First-principles data

formula  space group  system  method  remark  result  lab value
magnesium cadmium tungsten oxide MgCd₂WO₆  R3  -  PET-OMat-S (machine-learned potential)  -  polycrystalline shear modulus in the Voigt-Reuss-Hill approximation 58.33 GPa; E_Hill 151.3 GPa; C11 237.7 GPa; C12 110.3 GPa; C13 81.12 GPa; C33 145.3 GPa  -
barium gold tin telluride BaAu₂SnTe₄  I222  -  PET-OMat-S (machine-learned potential)  -  formation energy -0.6 eV/atom  -
intermetallic LaCoCu₂  R3m  -  DFT-HSE06  -  V/N 18 Å^3/atom  -
calcium tin oxide  Cmcm  -2% axial strain in the [100] direction  DFT-PBEsol  -  εs 13  unstrained CaSnO3 (Pnma): static permittivity = 14 (ceramic)
strontium copper oxide SrCu₂O₂  I4₁/amd  +1% axial strain in the [001] direction  optB86b-vdW  -  strain energy 0.615 meV per atom; uniaxial stress (tension positive) 1.366 GPa  -
dihafnium sulfide  P6₃/mmc  +2.4% axial strain in the [112̄0] direction  DFT-r2SCAN  without LO-TO splitting  maximum zone-center phonon frequency (no LO-TO splitting) 313 1/cm  -
AlGa₃P₂As₂  P3m1  under 4 GPa pressure  DFT-HSE06  -  computed E_gap 1.7 eV  -
W4Nb7Mo  I4/mmm  -  DFT-HSE06  -  lowest ω_opt(Γ) (< 0 if imaginary) 59.41 1/cm  -
HfCuAg  I4mm  -  DFT-PBEsol  -  V/N 16 Å^3/atom  -
In2SSe2  C2/m  -  DFT-PBEsol  -  bulk modulus B 39 GPa  -
lithium indium gallium selenide Li₂InGaSe₄  I4̄  +3% axial strain in the [001] direction  DFT-PBEsol  without LO-TO splitting  maximum zone-center phonon frequency (no LO-TO splitting) 362 1/cm  -
TiMoCN  P31m  -  DFT-PBEsol  -  V/N 11 Å^3/atom  -